Relaxed structures from a DFT study of Mg at the coincidence interface of Rh(111) with β-Si3N4(0001)

They can include metastable forms and reference structures, such as a clean host or a free molecule. Learned potentials proposed many of the starting structures, and made any amorphous part.

A periodic cell (MgN96Rh124Si72), relaxed in r2SCAN with the first 67 atoms held:
293
Lattice="13.4368 0 0 -6.7184 11.6366 0 0 0 22.7301" pbc="T T T"
Rh 10.272 2.327 1.402
Rh 6.217 4.758 1.366
Rh -0.51 6.887 1.366
Rh 3.595 9.337 1.402
Rh -5.709 11.634 1.366
Rh -0.433 11.614 1.402
Rh -0.466 2.345 1.535
Rh 4.921 2.306 1.535
Rh 8.904 4.659 1.485
Rh 2.261 6.991 1.535
Rh -1.768 9.264 1.485
Rh 6.298 9.356 1.485
Rh 11.728 0.051 1.618
Rh 7.529 2.377 1.618
Rh 0.896 9.215 1.618
Rh 3.647 0.031 1.661
Rh 8.957 0.002 1.681
Rh 2.267 2.318 1.717
Rh -1.8 4.586 1.661
Rh 0.871 4.637 1.717
Rh 3.578 4.687 1.717
Rh -3.114 6.835 1.651
Rh 4.869 7.025 1.661
Rh 7.474 7.039 1.651
Rh -4.362 9.404 1.651
N 11.208 1.064 20.898
N 2.041 1.397 20.892
N 6.912 1.42 20.898
N 4.489 4.951 20.892
N 0.186 5.294 20.892
N 8.804 5.269 20.897
N -2.246 8.872 20.897
N 6.876 9.138 20.897
N 2.033 9.158 20.898
Si 5.164 1.6 20.961
Si -1.199 2.488 20.961
Si 9.484 3.67 20.998
Si -1.53 5.523 21.014
Si 5.545 6.323 21.014
Si 2.751 7.554 20.961
Si 5.152 9.348 20.998
Si -1.201 10.26 20.998
Si -4.018 11.432 21.014
N -2.229 3.908 21.07
N 4.496 7.736 21.07
N -2.269 11.634 21.07
N 2.239 3.881 22.198
N 8.957 0.002 22.286
Si 10.708 0.246 22.33
Si 7.87 1.396 22.33
Si 1.521 2.25 22.301
N -0.155 2.424 22.279
N 4.697 2.535 22.279
Si 4.01 4.075 22.301
Si 1.185 5.318 22.301
N 2.175 6.682 22.279
N -4.48 7.76 22.282
Si 1.574 10 22.33
N 9.006 2.753 22.417
Si 8.342 6.039 22.371
N 6.59 6.101 22.415
N -1.86 6.539 22.415
Si -2.683 8.087 22.371
Si 7.775 9.152 22.371
N 4.597 10.22 22.417
N -0.169 10.305 22.417
N -4.733 10.638 22.415
Rh 6.289 1.533 3.693
Rh 11.624 1.549 3.688
Rh 8.932 6.18 3.745
Rh -3.097 8.515 3.743
Rh 2.254 8.555 3.689
Rh 0.887 1.528 3.764
Rh 3.633 1.551 3.821
Rh 8.96 1.562 3.793
Rh -0.464 3.833 3.827
Rh 4.953 3.877 3.761
Rh 7.609 3.888 3.812
Rh 10.304 3.853 3.801
Rh -1.777 6.187 3.791
Rh 0.888 6.221 3.761
Rh 3.565 6.243 3.826
Rh 6.257 6.199 3.792
Rh -0.444 8.513 3.8
Rh 4.915 8.546 3.796
Rh 7.614 8.568 3.755
Rh -4.473 10.874 3.791
Rh -1.771 10.864 3.802
Rh 0.888 10.854 3.792
Rh 3.603 10.854 3.8
Rh 6.289 10.863 3.807
Rh 2.244 3.873 3.876
Rh -4.47 7.751 5.88
Rh 2.23 0.782 5.95
Rh 4.964 0.782 5.979
Rh 7.632 0.783 5.952
Rh 10.318 0.76 5.951
Rh 12.981 0.771 5.982
Rh 0.882 3.098 6.013
Rh 3.601 3.077 6.015
Rh 6.284 3.077 5.977
Rh 8.974 3.104 5.989
Rh 11.65 3.068 5.991
Rh -3.132 5.424 5.964
Rh -0.42 5.431 5.952
Rh 2.26 5.441 6.009
Rh 4.93 5.407 5.952
Rh 7.615 5.423 5.964
Rh -1.776 7.746 5.962
Rh 0.913 7.763 5.97
Rh 3.576 7.77 5.986
Rh 6.285 7.761 5.965
Rh -5.813 10.085 5.98
Rh -3.121 10.076 5.951
Rh -0.448 10.082 5.978
Rh 2.231 10.077 5.952
Rh 4.934 10.075 5.981
Rh 3.578 0.022 8.082
Rh 6.284 4.611 8.123
Rh -1.742 4.655 8.097
Rh 4.937 6.938 8.101
Rh -3.17 7.001 8.137
Rh -0.416 6.989 8.125
Rh 7.659 6.984 8.113
Rh -4.469 9.258 8.129
Rh -5.832 11.627 8.144
Rh 2.267 11.629 8.131
Rh 6.292 0.037 8.152
Rh 2.237 2.313 8.166
Rh 10.351 2.294 8.153
Rh 7.666 2.362 8.196
Rh 3.601 4.637 8.161
Rh 0.912 4.656 8.164
Rh 9.003 4.655 8.174
Rh -1.807 9.328 8.163
Rh 0.862 9.314 8.163
Rh 3.566 9.285 8.156
Rh 6.288 9.25 8.2
Rh 4.974 11.562 8.212
Rh -0.417 2.311 8.276
Rh 4.937 2.333 8.27
Rh 2.241 6.957 8.265
Rh 6.318 6.185 10.174
Rh -1.801 6.265 10.181
Rh -4.471 10.823 10.162
Rh 9.025 1.541 10.324
Rh 10.496 3.813 10.304
Rh 2.251 3.862 10.294
Rh 4.794 8.386 10.284
Rh 3.599 10.794 10.344
Rh 0.9 10.895 10.304
Rh -1.816 11.008 10.294
Rh 11.658 1.403 10.371
Rh 6.422 1.606 10.363
Rh 9.044 6.15 10.418
Rh -3.073 8.557 10.425
Rh -0.448 8.575 10.393
Rh 2.12 8.602 10.357
Rh 0.95 1.454 10.514
Rh 3.571 1.689 10.505
Rh -0.28 3.82 10.526
Rh 4.992 3.922 10.527
Rh 7.694 3.915 10.474
Rh 3.487 6.077 10.521
Rh 0.827 6.201 10.51
Rh 6.311 10.734 10.467
Mg 7.683 8.424 10.704
N 2.07 1.355 12.286
Si 9.308 3.693 12.333
N 4.481 4.996 12.273
N 0.129 5.272 12.279
N 8.629 5.278 12.275
Si -1.595 5.565 12.32
Si 5.583 6.357 12.305
N -2.232 8.735 12.308
N 6.908 9.38 12.341
Si 5.213 9.504 12.349
Si -1.162 10.07 12.328
Si -4.023 11.359 12.321
N 11.22 1.212 12.398
N 6.759 1.393 12.39
Si 5.071 1.565 12.369
Si -1.2 2.578 12.377
N 11.074 3.95 12.39
Si 2.81 7.498 12.365
N 4.576 7.832 12.387
N 2.131 9.06 12.386
N -2.241 11.501 12.38
N 8.931 0.008 13.614
N 2.225 3.878 13.584
N 8.9 7.777 13.64
Si 10.67 0.252 13.687
Si 7.86 1.395 13.678
Si 1.549 2.274 13.68
Si 3.95 4.093 13.677
Si 1.178 5.267 13.677
Si 8.208 6.17 13.702
Si -2.79 7.938 13.717
Si 7.888 9.225 13.729
Si 1.562 10.01 13.673
N -0.189 10.145 13.748
N -0.183 2.507 13.777
N 4.617 2.478 13.772
N 8.868 2.833 13.757
N 6.492 6.343 13.777
N -2.067 6.359 13.785
N 2.244 6.653 13.769
N 4.665 10.294 13.779
N -4.482 10.583 13.797
N 4.471 4.913 15.149
N 0.207 5.315 15.15
N 4.482 0.004 15.158
N 11.18 1.052 15.176
N 2.001 1.421 15.156
N 6.921 1.428 15.17
Si 5.18 1.618 15.188
Si -1.212 2.459 15.191
Si 9.422 3.693 15.177
N 11.179 3.876 15.156
N 8.71 5.304 15.155
Si -1.547 5.487 15.193
Si 5.49 6.348 15.192
Si 2.708 7.572 15.184
N 4.456 7.771 15.159
N -2.257 8.791 15.166
N 2.005 9.177 15.166
N 6.913 9.209 15.187
Si 5.162 9.39 15.189
Si -1.206 10.205 15.174
Si -3.985 11.457 15.202
N 8.943 0.004 16.591
Si 10.689 0.199 16.605
Si 7.907 1.422 16.598
Si 1.52 2.272 16.597
N -0.23 2.446 16.624
N 4.702 2.471 16.624
N 8.929 2.857 16.625
N 2.227 3.884 16.579
Si 3.977 4.074 16.595
Si 1.186 5.302 16.593
Si 8.235 6.153 16.602
N -2.017 6.347 16.636
N 6.481 6.326 16.63
N 2.213 6.731 16.621
N 8.943 7.763 16.601
Si -2.745 7.953 16.611
Si 7.905 9.185 16.615
Si 1.52 10.031 16.597
N -0.233 10.196 16.622
N 4.695 10.231 16.64
N -4.499 10.613 16.64
N 11.202 1.032 18.05
N 1.995 1.412 18.042
N 6.934 1.443 18.047
N 4.49 4.911 18.04
N 0.21 5.324 18.041
N 8.715 5.294 18.046
N 1.992 9.174 18.044
N 4.471 0.002 18.088
Si 5.181 1.612 18.064
Si -1.21 2.464 18.065
Si 9.442 3.692 18.073
N 11.189 3.885 18.087
Si -1.541 5.496 18.087
Si 5.515 6.342 18.086
Si 2.723 7.571 18.061
N 4.473 7.76 18.088
N -2.233 8.792 18.052
N 6.928 9.2 18.058
Si 5.177 9.37 18.08
Si -1.208 10.222 18.073
Si -3.997 11.446 18.089
N 8.953 0.002 19.509
Si 10.701 0.185 19.483
Si 7.921 1.426 19.479
Si 1.521 2.271 19.477
N -0.229 2.454 19.494
N 4.704 2.461 19.496
N 8.957 2.847 19.524
N 2.235 3.882 19.491
Si 3.988 4.068 19.477
Si 1.197 5.307 19.475
Si 8.254 6.146 19.492
N 6.505 6.319 19.531
N -2.012 6.359 19.535
N 2.231 6.73 19.494
N 8.954 7.76 19.514
Si -2.736 7.961 19.494
Si 7.907 9.173 19.495
Si 1.519 10.032 19.48
N -0.229 10.221 19.523
N 4.693 10.214 19.529
N -4.505 10.601 19.535

A periodic cell (MgN96Rh124Si72), relaxed in r2SCAN with the first 67 atoms held:
293
Lattice="13.4368 0 0 -6.7184 11.6366 0 0 0 22.7301" pbc="T T T"
Rh 10.272 2.327 1.402
Rh 6.217 4.758 1.366
Rh -0.51 6.887 1.366
Rh 3.595 9.337 1.402
Rh -5.709 11.634 1.366
Rh -0.433 11.614 1.402
Rh -0.466 2.345 1.535
Rh 4.921 2.306 1.535
Rh 8.904 4.659 1.485
Rh 2.261 6.991 1.535
Rh -1.768 9.264 1.485
Rh 6.298 9.356 1.485
Rh 11.728 0.051 1.618
Rh 7.529 2.377 1.618
Rh 0.896 9.215 1.618
Rh 3.647 0.031 1.661
Rh 8.957 0.002 1.681
Rh 2.267 2.318 1.717
Rh -1.8 4.586 1.661
Rh 0.871 4.637 1.717
Rh 3.578 4.687 1.717
Rh -3.114 6.835 1.651
Rh 4.869 7.025 1.661
Rh 7.474 7.039 1.651
Rh -4.362 9.404 1.651
N 11.208 1.064 20.898
N 2.041 1.397 20.892
N 6.912 1.42 20.898
N 4.489 4.951 20.892
N 0.186 5.294 20.892
N 8.804 5.269 20.897
N -2.246 8.872 20.897
N 6.876 9.138 20.897
N 2.033 9.158 20.898
Si 5.164 1.6 20.961
Si -1.199 2.488 20.961
Si 9.484 3.67 20.998
Si -1.53 5.523 21.014
Si 5.545 6.323 21.014
Si 2.751 7.554 20.961
Si 5.152 9.348 20.998
Si -1.201 10.26 20.998
Si -4.018 11.432 21.014
N -2.229 3.908 21.07
N 4.496 7.736 21.07
N -2.269 11.634 21.07
N 2.239 3.881 22.198
N 8.957 0.002 22.286
Si 10.708 0.246 22.33
Si 7.87 1.396 22.33
Si 1.521 2.25 22.301
N -0.155 2.424 22.279
N 4.697 2.535 22.279
Si 4.01 4.075 22.301
Si 1.185 5.318 22.301
N 2.175 6.682 22.279
N -4.48 7.76 22.282
Si 1.574 10 22.33
N 9.006 2.753 22.417
Si 8.342 6.039 22.371
N 6.59 6.101 22.415
N -1.86 6.539 22.415
Si -2.683 8.087 22.371
Si 7.775 9.152 22.371
N 4.597 10.22 22.417
N -0.169 10.305 22.417
N -4.733 10.638 22.415
Rh 6.284 1.533 3.692
Rh 11.614 1.551 3.688
Rh 8.924 6.184 3.747
Rh -3.104 8.519 3.749
Rh 2.247 8.558 3.691
Rh 0.88 1.535 3.767
Rh 3.629 1.554 3.823
Rh 8.952 1.564 3.797
Rh -0.475 3.839 3.824
Rh 4.948 3.88 3.763
Rh 7.601 3.889 3.806
Rh 10.295 3.857 3.803
Rh -1.783 6.191 3.79
Rh 0.88 6.226 3.764
Rh 3.559 6.246 3.823
Rh 6.252 6.203 3.791
Rh -0.452 8.522 3.805
Rh 4.904 8.548 3.802
Rh 7.607 8.57 3.752
Rh -4.477 10.88 3.788
Rh -1.774 10.869 3.802
Rh 0.883 10.854 3.799
Rh 3.59 10.858 3.801
Rh 6.281 10.865 3.805
Rh 2.239 3.878 3.871
Rh 2.221 0.79 5.946
Rh 8.953 7.761 5.879
Rh 4.95 0.789 5.986
Rh 7.617 0.79 5.956
Rh 10.305 0.766 5.957
Rh 12.967 0.778 5.975
Rh 0.871 3.097 5.994
Rh 3.587 3.087 6.01
Rh 6.274 3.09 5.984
Rh 8.961 3.115 5.991
Rh 11.64 3.08 5.992
Rh -0.43 5.438 5.956
Rh 2.248 5.448 6.008
Rh 4.92 5.412 5.953
Rh 7.601 5.429 5.965
Rh 10.295 5.432 5.963
Rh -1.793 7.756 5.955
Rh 0.893 7.769 5.982
Rh 3.561 7.778 5.985
Rh 6.271 7.768 5.958
Rh -5.824 10.097 5.968
Rh -3.138 10.082 5.961
Rh -0.463 10.086 5.997
Rh 2.217 10.084 5.96
Rh 4.927 10.08 5.99
Rh 0.868 0.02 8.13
Rh 3.547 0.028 8.092
Rh 8.953 -0.001 8.14
Rh 6.269 4.632 8.137
Rh -1.751 4.674 8.105
Rh 4.92 6.949 8.098
Rh -3.187 7.015 8.111
Rh -0.438 6.991 8.143
Rh 7.646 7.011 8.12
Rh -4.487 9.27 8.134
Rh 6.267 0.045 8.158
Rh 2.222 2.325 8.155
Rh 10.328 2.304 8.156
Rh 7.645 2.375 8.195
Rh 0.901 4.676 8.168
Rh 3.581 4.655 8.168
Rh 8.989 4.674 8.177
Rh 2.238 6.984 8.225
Rh -1.834 9.334 8.175
Rh 0.827 9.311 8.216
Rh 3.544 9.294 8.161
Rh 6.258 9.273 8.179
Rh 4.944 11.59 8.184
Rh -0.432 2.334 8.273
Rh 4.917 2.348 8.268
Rh -1.869 6.241 10.187
Rh 6.344 6.203 10.179
Rh -4.524 10.81 10.18
Rh 8.998 1.563 10.327
Rh 10.471 3.832 10.289
Rh 2.253 3.851 10.278
Rh 4.802 8.402 10.297
Rh 3.565 10.826 10.337
Rh 0.852 10.903 10.335
Rh -1.866 11.041 10.297
Rh 11.625 1.4 10.361
Rh 6.395 1.635 10.368
Rh 8.968 6.222 10.45
Rh -0.557 8.61 10.435
Rh 2.108 8.625 10.373
Rh 6.26 10.787 10.431
Rh 0.936 1.475 10.515
Rh 3.558 1.697 10.5
Rh -0.301 3.837 10.494
Rh 7.684 3.925 10.476
Rh 4.968 3.961 10.507
Rh 3.414 6.099 10.527
Rh 7.586 8.507 10.467
Rh -3.167 8.555 10.46
Mg 0.791 6.263 10.642
N 2.081 1.36 12.283
Si 9.315 3.679 12.327
N 4.482 5.003 12.275
N 0.128 5.235 12.338
N 8.631 5.263 12.275
Si -1.565 5.533 12.326
Si 5.61 6.338 12.312
N -2.134 8.708 12.269
N 6.985 9.267 12.29
Si 5.279 9.488 12.324
Si -1.119 10.107 12.329
Si -4.021 11.365 12.316
N 11.254 1.206 12.387
N 6.773 1.353 12.391
Si 5.082 1.555 12.369
Si -1.172 2.58 12.366
N 11.076 3.932 12.378
Si 2.872 7.508 12.395
N 4.624 7.826 12.387
N 2.168 9.057 12.399
N -2.239 11.496 12.386
N 2.243 3.872 13.6
N 2.249 11.635 13.615
Si 10.709 0.242 13.674
Si 7.881 1.38 13.678
Si 1.564 2.272 13.682
Si 3.966 4.09 13.678
Si 1.18 5.252 13.695
Si 8.242 6.16 13.705
N -4.465 7.751 13.651
Si -2.722 7.918 13.7
Si 7.954 9.171 13.713
Si 1.59 10.007 13.683
N -0.167 2.493 13.776
N 4.639 2.475 13.768
N 8.879 2.824 13.756
N -2.038 6.338 13.786
N 6.523 6.337 13.781
N 2.257 6.65 13.777
N -0.16 10.152 13.757
N 4.742 10.291 13.75
N -4.472 10.572 13.786
N 11.202 1.04 15.168
N 2.016 1.413 15.155
N 6.938 1.415 15.169
Si 5.197 1.612 15.185
Si -1.194 2.45 15.186
Si 9.439 3.682 15.176
N 11.196 3.864 15.154
N 4.491 4.908 15.151
N 0.225 5.309 15.174
N 8.73 5.293 15.159
Si -1.525 5.473 15.198
Si 5.513 6.341 15.192
Si 2.725 7.564 15.192
N 4.477 7.765 15.153
N -2.223 8.783 15.155
N 2.029 9.173 15.174
N 6.949 9.183 15.161
Si 5.199 9.378 15.174
Si -1.184 10.204 15.176
Si -3.972 11.449 15.196
N -2.222 11.634 15.155
N 8.961 -0.001 16.593
Si 10.707 0.191 16.597
Si 7.921 1.415 16.599
Si 1.534 2.267 16.597
N -0.217 2.439 16.624
N 4.717 2.466 16.621
N 8.943 2.849 16.626
N 2.243 3.877 16.586
Si 3.992 4.069 16.595
Si 1.202 5.297 16.607
Si 8.252 6.146 16.603
N -2.005 6.34 16.636
N 6.498 6.322 16.632
N 2.23 6.726 16.63
N -4.475 7.756 16.599
Si -2.727 7.946 16.602
Si 7.923 9.175 16.607
Si 1.536 10.027 16.602
N -0.217 10.195 16.627
N 4.721 10.225 16.623
N -4.485 10.606 16.635
N 11.213 1.026 18.045
N 2.003 1.407 18.043
N 6.944 1.439 18.046
N 4.501 4.908 18.04
N 0.22 5.321 18.049
N 8.724 5.289 18.049
N -2.222 8.788 18.047
N 2.004 9.172 18.049
N 6.94 9.195 18.049
Si 5.19 1.608 18.062
Si -1.2 2.46 18.062
Si 9.452 3.687 18.073
N -2.238 3.881 18.087
Si -1.532 5.493 18.088
Si 5.526 6.339 18.085
Si 2.735 7.569 18.066
N 4.485 7.758 18.087
Si 5.189 9.367 18.073
Si -1.199 10.219 18.073
Si -3.989 11.441 18.087
N -2.239 11.635 18.087
N 8.958 0.001 19.51
Si 10.707 0.184 19.48
Si 7.926 1.425 19.481
Si 1.525 2.268 19.477
N -0.225 2.452 19.495
N 4.709 2.459 19.494
N 8.962 2.844 19.524
N 2.24 3.88 19.492
Si 3.994 4.066 19.476
Si 1.203 5.305 19.48
Si 8.259 6.145 19.491
N 6.51 6.318 19.533
N -2.008 6.358 19.534
N 2.237 6.728 19.497
N -4.479 7.759 19.513
Si -2.732 7.96 19.491
Si 7.911 9.171 19.493
Si 1.524 10.032 19.481
N -0.224 10.219 19.524
N 4.7 10.213 19.523
N -4.501 10.599 19.534

A periodic cell (MgN96Rh124Si72), relaxed in r2SCAN with the first 67 atoms held:
293
Lattice="13.4368 0 0 -6.7184 11.6366 0 0 0 22.7301" pbc="T T T"
Rh 10.272 2.327 1.402
Rh 6.217 4.758 1.366
Rh -0.51 6.887 1.366
Rh 3.595 9.337 1.402
Rh -5.709 11.634 1.366
Rh -0.433 11.614 1.402
Rh -0.466 2.345 1.535
Rh 4.921 2.306 1.535
Rh 8.904 4.659 1.485
Rh 2.261 6.991 1.535
Rh -1.768 9.264 1.485
Rh 6.298 9.356 1.485
Rh 11.728 0.051 1.618
Rh 7.529 2.377 1.618
Rh 0.896 9.215 1.618
Rh 3.647 0.031 1.661
Rh 8.957 0.002 1.681
Rh 2.267 2.318 1.717
Rh -1.8 4.586 1.661
Rh 0.871 4.637 1.717
Rh 3.578 4.687 1.717
Rh -3.114 6.835 1.651
Rh 4.869 7.025 1.661
Rh 7.474 7.039 1.651
Rh -4.362 9.404 1.651
N 11.208 1.064 20.898
N 2.041 1.397 20.892
N 6.912 1.42 20.898
N 4.489 4.951 20.892
N 0.186 5.294 20.892
N 8.804 5.269 20.897
N -2.246 8.872 20.897
N 6.876 9.138 20.897
N 2.033 9.158 20.898
Si 5.164 1.6 20.961
Si -1.199 2.488 20.961
Si 9.484 3.67 20.998
Si -1.53 5.523 21.014
Si 5.545 6.323 21.014
Si 2.751 7.554 20.961
Si 5.152 9.348 20.998
Si -1.201 10.26 20.998
Si -4.018 11.432 21.014
N -2.229 3.908 21.07
N 4.496 7.736 21.07
N -2.269 11.634 21.07
N 2.239 3.881 22.198
N 8.957 0.002 22.286
Si 10.708 0.246 22.33
Si 7.87 1.396 22.33
Si 1.521 2.25 22.301
N -0.155 2.424 22.279
N 4.697 2.535 22.279
Si 4.01 4.075 22.301
Si 1.185 5.318 22.301
N 2.175 6.682 22.279
N -4.48 7.76 22.282
Si 1.574 10 22.33
N 9.006 2.753 22.417
Si 8.342 6.039 22.371
N 6.59 6.101 22.415
N -1.86 6.539 22.415
Si -2.683 8.087 22.371
Si 7.775 9.152 22.371
N 4.597 10.22 22.417
N -0.169 10.305 22.417
N -4.733 10.638 22.415
Rh 6.286 1.524 3.692
Rh 11.619 1.541 3.69
Rh 8.927 6.178 3.749
Rh -3.102 8.51 3.746
Rh 2.253 8.549 3.686
Rh 0.882 1.521 3.758
Rh 3.63 1.545 3.824
Rh 8.954 1.554 3.799
Rh -0.469 3.831 3.824
Rh 10.296 3.849 3.797
Rh 4.951 3.872 3.763
Rh 7.605 3.88 3.806
Rh -1.78 6.185 3.789
Rh 0.885 6.217 3.76
Rh 3.561 6.238 3.824
Rh 6.254 6.195 3.794
Rh -0.45 8.511 3.809
Rh 4.913 8.54 3.796
Rh 7.61 8.564 3.75
Rh 0.885 10.847 3.793
Rh 3.59 10.845 3.805
Rh -4.469 10.867 3.799
Rh -1.768 10.861 3.802
Rh 6.284 10.856 3.808
Rh 2.242 3.866 3.872
Rh 10.311 0.749 5.95
Rh 2.223 0.777 5.95
Rh -0.431 5.417 5.944
Rh 8.958 7.746 5.883
Rh 2.231 10.068 5.944
Rh 4.953 0.768 5.991
Rh 7.619 0.77 5.963
Rh 12.976 0.763 5.984
Rh 0.876 3.089 6.01
Rh 3.594 3.069 6.014
Rh 6.276 3.071 5.978
Rh 8.966 3.097 5.989
Rh 11.639 3.053 5.977
Rh 2.253 5.433 6.005
Rh 4.924 5.395 5.953
Rh 7.606 5.413 5.965
Rh 10.296 5.418 5.962
Rh -1.782 7.739 5.971
Rh 0.902 7.75 5.973
Rh 3.567 7.759 5.985
Rh 6.277 7.751 5.963
Rh -5.817 10.08 5.975
Rh -3.138 10.069 5.954
Rh -0.461 10.067 5.99
Rh 4.937 10.063 5.991
Rh 3.555 0.005 8.104
Rh -1.752 4.628 8.078
Rh 6.273 4.608 8.131
Rh 4.922 6.922 8.097
Rh -3.173 6.991 8.13
Rh -0.434 6.983 8.14
Rh 7.652 6.985 8.136
Rh -4.469 9.245 8.143
Rh 3.555 9.264 8.149
Rh -5.844 11.625 8.137
Rh 2.238 11.604 8.14
Rh 2.227 2.304 8.157
Rh 7.651 2.339 8.18
Rh 10.336 2.272 8.152
Rh 0.9 4.644 8.156
Rh 3.593 4.627 8.161
Rh 8.993 4.649 8.177
Rh -1.807 9.307 8.198
Rh 0.854 9.298 8.158
Rh 6.273 9.253 8.177
Rh -0.438 11.635 8.175
Rh 4.941 11.557 8.205
Rh -0.433 2.301 8.264
Rh 4.928 2.321 8.267
Rh 2.227 6.942 8.265
Rh -1.856 6.185 10.152
Rh 6.338 6.168 10.185
Rh -4.515 10.788 10.191
Rh 9.008 1.515 10.316
Rh 2.246 3.843 10.298
Rh 10.455 3.798 10.301
Rh 4.83 8.381 10.298
Rh 2.136 8.547 10.322
Rh 3.553 10.771 10.334
Rh -1.847 10.996 10.299
Rh 11.632 1.379 10.367
Rh 6.413 1.573 10.358
Rh 7.683 3.866 10.416
Rh -3.133 8.527 10.435
Rh 0.826 10.829 10.369
Rh 0.922 1.455 10.5
Rh 3.537 1.685 10.477
Rh -0.312 3.802 10.497
Rh 0.834 6.14 10.473
Rh 3.477 6.073 10.534
Rh 8.981 6.199 10.469
Rh 7.568 8.479 10.477
Rh 6.27 10.766 10.468
Rh 4.994 3.915 10.555
Mg -0.518 8.415 10.629
N 2.036 1.4 12.278
Si 9.298 3.737 12.331
N 4.492 5.024 12.285
N 0.143 5.282 12.277
N 8.678 5.336 12.311
Si -1.58 5.569 12.309
Si 5.608 6.373 12.319
N -2.059 8.782 12.303
N 6.961 9.308 12.281
Si 5.245 9.509 12.327
Si -4.051 11.419 12.313
N 11.245 1.22 12.391
N 6.757 1.409 12.396
Si 5.075 1.663 12.351
Si -1.196 2.595 12.371
N 11.074 3.958 12.383
Si 2.819 7.523 12.361
N 4.59 7.848 12.388
N 2.098 9.075 12.372
Si -1.17 10.255 12.403
N -2.281 11.608 12.392
N 8.957 0.029 13.606
N 2.233 3.907 13.595
N -4.454 7.812 13.649
Si 10.697 0.267 13.678
Si 7.871 1.415 13.675
Si 1.546 2.309 13.682
Si 3.954 4.13 13.69
Si 1.186 5.293 13.675
Si 8.256 6.22 13.72
Si -2.703 7.984 13.693
Si 7.947 9.216 13.705
Si 1.575 10.039 13.676
N -0.182 2.537 13.776
N 4.626 2.522 13.782
N 8.869 2.86 13.751
N -2.029 6.383 13.772
N 6.528 6.382 13.787
N 2.254 6.679 13.766
N -0.168 10.24 13.793
N 4.719 10.312 13.756
N -4.486 10.617 13.781
N 0.219 5.334 15.149
N 4.485 0.03 15.166
N 11.195 1.066 15.17
N 2.004 1.444 15.151
N 6.931 1.448 15.168
Si 5.19 1.643 15.185
Si -1.206 2.481 15.189
Si 9.43 3.714 15.175
N -2.251 3.897 15.153
N 4.483 4.944 15.159
N 8.731 5.33 15.166
Si -1.534 5.506 15.187
Si 5.513 6.372 15.197
Si 2.723 7.591 15.183
N 4.473 7.791 15.155
N -2.218 8.816 15.171
N 2.016 9.197 15.164
N 6.943 9.214 15.156
Si 5.192 9.403 15.175
Si -1.191 10.243 15.208
Si -3.983 11.482 15.196
N 8.957 0.02 16.588
Si 10.703 0.211 16.599
Si 7.916 1.437 16.597
Si 1.528 2.29 16.597
N -0.224 2.463 16.624
N 4.712 2.489 16.625
N 8.938 2.872 16.622
N 2.238 3.9 16.581
Si 3.987 4.093 16.599
Si 1.196 5.318 16.592
Si 8.25 6.17 16.612
N 6.496 6.344 16.638
N -2.006 6.362 16.632
N 2.223 6.747 16.618
N -4.479 7.78 16.602
Si -2.729 7.968 16.606
Si 7.918 9.197 16.603
Si 1.534 10.048 16.601
N -0.218 10.221 16.645
N 4.715 10.244 16.625
N -4.492 10.629 16.631
N 11.21 1.039 18.048
N 1.999 1.422 18.04
N 6.941 1.453 18.045
N 4.497 4.923 18.046
N 0.217 5.334 18.039
N 2.003 9.185 18.045
N 6.936 9.209 18.046
N 4.476 0.012 18.091
Si 5.187 1.622 18.062
Si -1.204 2.474 18.064
Si 9.449 3.701 18.073
N -2.242 3.894 18.086
N 8.723 5.304 18.051
Si -1.535 5.506 18.083
Si 5.523 6.353 18.089
Si 2.731 7.58 18.062
N 4.48 7.77 18.086
N -2.225 8.802 18.054
Si 5.185 9.38 18.072
Si -1.202 10.233 18.086
Si -3.992 11.455 18.086
N 8.957 0.007 19.508
Si 10.706 0.189 19.48
Si 7.924 1.431 19.479
Si 1.523 2.275 19.478
N -0.226 2.458 19.495
N 4.707 2.466 19.497
N 8.961 2.851 19.521
N 2.238 3.886 19.49
Si 3.991 4.072 19.477
Si 1.199 5.312 19.475
Si 8.258 6.152 19.496
N 6.508 6.325 19.535
N -2.009 6.363 19.534
N 2.234 6.735 19.492
N -4.481 7.765 19.514
Si -2.734 7.964 19.492
Si 7.908 9.178 19.491
Si 1.524 10.038 19.483
N -0.224 10.226 19.53
N 4.699 10.218 19.525
N -4.504 10.606 19.531
